CrNb2CN2 (Immm) (+3% biaxial strain in the (010) plane) was studied in r²SCAN+rVV10, where its average volume per atom equals 11 Å³ per atom. Within r²SCAN+rVV10, Ni7Cu (Fm-3m) (remark: doubtful) is found to have a D(E) averaged from about 0.2 eV below to about 0.2 eV above EF of 1.083 states/eV per atom. Al4PAs3 (I-42m) was studied in WC, where its enthalpy of formation equals -0.5 eV atom⁻¹. Within HSE06 hybrid DFT, KCuS (Cmcm) is found to have a largest normal-mode wavenumber at the simulation cell's Brillouin-zone center of 307.7 1/cm. Within r²SCAN+D3(BJ), HfZr2S2Se2Te2 (Cm) (+1.2% biaxial strain in the (001) plane) is found to have a lattice parameter along the a axis of 15.09 Å, a b lattice parameter of 3.824 Å, a c of 8.944 Å, a calculated density of 5.641 g/cm³, a ⟨dNN⟩ of 2.657 Å and a shortest S–X distance (X in the first shell) of 2.495 Å. Within r²SCAN+SOC, Pb3ZnSe4 (P4/mmm) (remark: doubtful: the gap is so narrow that the bands may be crossed or inverted) is found to have a computed Eg (direct) of 0.028 eV. Within GGA-PBEsol, TiAlTa2C4 (P2/m) (remark: without LO-TO splitting) is found to have an ω_max(Γ) of 750 1/cm. NaLiO2 (P-6m2) was studied in RPA@r²SCAN (remark: doubtful: the cell and its end members may not have kept one structure), where its mixing energy relative to LiO and NaO in the P-6m2 structure equals 175.7 meV atom⁻¹. Ti4MoWAl6 (C2/m) was studied in HSE06 hybrid DFT, where its D(E) averaged from about 0.4 eV below to about 0.4 eV above EF equals 0.480 states/eV per atom. Within vdW-DF3-opt2, CaBiSe3 (C2/m) is found to have an average volume per atom of 31 Å³ per atom. MgHgTe2 (C2/m) was studied in SG4, where its average volume per atom equals 28 Å³ per atom. AlTe (Fm-3m) was studied in r2SCAN meta-GGA, where its calculated density equals 5.143 g/cm³, its ⟨dNN⟩ equals 2.922 Å, its lattice parameter along the a axis equals 5.844 Å and its avg. NN distance at the Al site (6 neighbors) equals 2.922 Å. Al2B3N5 (R3m) (at 5 GPa) was studied in r2SCAN meta-GGA, where its lattice parameter along the a axis equals 2.772 Å, its c equals 34.06 Å, its calculated density equals 3.438 g/cm³, its ⟨dNN⟩ equals 1.614 Å, its shortest N–X distance (X in the first shell) equals 1.515 Å and its maximum distance from N to its first-shell neighbors equals 1.865 Å. Sr2Au3Si (R-3m) was studied in optB88-vdW (remark: without LO-TO splitting), where its ω_max(Γ) equals 183 1/cm. Within PET-MAD-S 1.6 (machine-learned potential), GaAl3Sb3As (Pmm2) is found to have a polycrystalline longitudinal sound velocity of 4.614 km s⁻¹, a polycrystalline transverse sound velocity of 2.618 km s⁻¹ and a ΘD (elastic) of 286.4 K. Rb2ZnCl4 (I4/mmm) was studied in AM05, where its computed band-gap energy equals 3.4 eV.